Simulation summary

## Pb<sub>7</sub>Sn<sub>7</sub>Si<sub>2</sub> (P3m1)
r²SCAN results
mean atomic volume: 36 Å3/atom

## MnZn4Cd2 (I4/mmm)
HSE results
remark: not the ground state
mean atomic volume: 19 Å3/atom

## BiNi<sub>2</sub>Mn (P4/mmm)
r²SCAN results
mean atomic volume: 15 Å3/atom

## SnGe<sub>3</sub>Se<sub>4</sub> (Pmmm)
rSCAN results
mean atomic volume: 23 Å3/atom

## RuLaRbCsO<sub>6</sub> (F-43m)
MACE-MPA-0 (machine-learned potential) results
mean atomic volume: 16 Å3/atom

## C<sub>5</sub>H<sub>13</sub>Cl<sub>3</sub>N<sub>2</sub>Cd (P2<sub>1</sub>)
rVV10 results
mean atomic volume: 11 Å3/atom

## In<sub>2</sub>Ni<sub>5</sub>Sc (I4/mmm)
GGA-PBEsol results
mean atomic volume: 14 Å3/atom

## Fe<sub>3</sub>CrTa<sub>4</sub> (P4/mmm)
MACE-MPA-0 (machine-learned potential) results
mean atomic volume: 14 Å3/atom